Computed values

[r2SCAN] ZnRhGd (Pnma): largest atomic moment = 7.06 μB, magnetisation = 0.00 T, size of the spin polarisation at Fermi level = 0.0 %, lead of parallel spins over the best other order = -2 meV per magnetic atom
[PBE] PdAgF6 (P-1): largest atomic moment = 0.45 μB, magnetisation = 0.10 T, lead of parallel spins over the best other order = 3 meV per magnetic atom